Calculated properties

Q: What does WC give for HfZrTi2S8 (P2)?
A: The energy of mixing from ZrTiS4 and HfTiS4 in the P21212 structure is 0.284 meV/atom.